Simulation summary

formula & symmetry & case & theory & density of states N(E) averaged over approximately E$_F$ ± 0.2 eV [states/eV per atom] \\
\hline
VNb2Mn3 & P4/mmm & on the lattice of TaNb2Mn3 & LDA (VWN) & 0.429 \\